First-principles data

We ran r2SCAN+rVV10 on monoclinic Ge₃O₅(OH)₂ [C2, no. 5] and found that its total magnetic moment per atom is 0.00 Bohr magnetons per atom. We ran the study of a defect (r2SCAN+rVV10, against HSE06's band edges, with one trapped carrier's self-interaction removed) on substitutional As on the Se site (AsSe) in monoclinic CdBe₃Se₄ [P2₁, no. 4] and found that its ΔE_f of the defect at midgap under optimal growth conditions for its formation is 0.27 eV. When triclinic La₁₂Mo₁₁O₃₆ [P1̄, no. 2] (ion: Cu, by: interstitial, directions: 1) is calculated with a search for hops corrected in HSE06 (with a learned potential, which alone relaxed some or all structures), the HSE06-calculated migration energy E_m of Cu_i along the easiest route is 2.97 eV. We ran DFT (r2SCAN) on cubic Cu₃Nb₄O₁₂ [Im3̄, no. 204] (remark: the magnetic order is undecided) and found that its maximum on-site magnetic moment is 0.31 Bohr magnetons, its saturation magnetization is 0.05 T, its magnitude of the spin polarization at the Fermi level is 100 % and its energy of the lowest non-ferromagnetic order relative to the ferromagnetic state is 3 meV per magnetic atom.